Computed values

| Crystal | System | Theory | Remark | Result |
|---|---|---|---|---|
| wurtzite CdS | Zn interstitial (Zn_i) | r2SCAN+rVV10 | this charge state isn't settled | d_NN(Zn–S) at q = +1 2.49 Å |
| 1T-HfS2 | Hf-site Zn (ZnHf) | DD-RSH-CAM | - | d_NN(Zn–S) at q = 0 2.30 Å; Δr(Zn) from the lattice site, q = 0 0.96 Å; d_NN(Zn–S) at q = -2 2.55 Å; Δr(Zn) from the lattice site, q = -2 0.02 Å |